Calculations on MgZnO2 in space group Pmc2₁ with 3.12% Ge substitution on the Zn sublattice, 6.6×10²⁰ cm⁻³ (long-range-ordered alloy, q = 0 dopant with periodic images, r2SCAN lattice of the undoped host, site point group m, no SOC) with r²SCAN (remark: not checked against measurements; another form is close in energy, and other methods may prefer it) yield a calculated mean position of the lowest impurity band within the gap above E_VBM of 0.09 eV, a calculated EIB,bottom − EV for the lowest impurity band in the gap of 0.02 eV, a calculated lowest gap impurity band, upper edge above the VBM of 0.13 eV, a fractional occupation of the lowest impurity band within the gap of 100 %, a localization on Ge of the lowest impurity band in the gap of 3 % and a share on Ge's neighbours of the lowest impurity band in the gap of 14 %.